Simulation summary

magnesium lead selenide MgPbSe2 (space group #160), (11-20) slab, 6.0 Å thick film
functional: MACE-MPA-0 (machine-learned potential)
γ_surf: 0.33 J m-2

TiMo2Al8 intermetallic (space group #8), Mg substituting for Ti (Mg(Ti)), 1 in every 5 substituted
functional: DFT-PBEsol
substitution energy E_sub: 1.45 eV

Ru2Co3Ni (space group Pm)
functional: r²SCAN+rVV10
N(E) within ~0.4 eV of EF: 1.016 states/eV per atom
spin polarization ratio near the Fermi energy: -27.13 %
maximum site-projected spin moment: 1.986 μ_B

CsThS2F (010) surface (space group #11), 10.4 Å thick film
functional: HSEsol
electron affinity χ: 2.14 eV

Ba2CN2Br2 (010) surface (space group #12), 9.2 Å thick film
functional: HSEsol
E_vac − E_VBM: 5.46 eV

potassium tantalum oxide KTaO3 (space group #148), (11-20) slab, 10.9 Å thick film
functional: TM
E_vac − E_VBM: 6.31 eV

MgHf2Ni2 intermetallic (space group #127), (100) slab, 7.2 Å thick film
functional: DFT-PBEsol
N(E) within ~0.2 eV of EF: 0.805 states/eV per atom

LiAgAlGaS4 (space group #82)
functional: WC
remark: doubtful: it includes the strain energy of another functional's geometry
energy relative to the composition-weighted average of LiAgAl2S4 and LiAgGa2S4 in their I-4 forms: 2.730 meV per atom

In5AlAs3Sb3 (space group #6), neutral vacancy on the As sublattice (V(As)) (site 1 of 3), 24-atom supercell, elemental reference states
functional: DFT-PBEsol
energy of formation: 1.98 eV

GaBAs2 (11-20) surface (space group #156), 7.3 Å thick film
functional: PET-OMat-S+D3(BJ) (machine-learned potential)
γ_surf: 0.65 J m-2

rubidium manganese fluoride Rb2MnF5 (space group #123), neutral vacancy on the Mn sublattice (V(Mn)), 32-atom simulation cell
functional: DFT-PBEsol
remark: doubtful: the moment doesn't fit the electron count, so bands are partly filled on this k-mesh
total spin moment ms of the cell: 1.528 μ_B
maximum site-projected spin moment: 3.024 μ_B

titanium tungsten phosphide TiWP2 (space group #164)
functional: DFT-PBEsol
minimum optical phonon frequency ω_min at the Γ point (imaginary modes negative): 205.5 cm⁻¹